crystal; space group; theory; ΔEf [eV per atom]
BaAg2PbS3; P2/m; hybrid DFT (HSE06); -0.88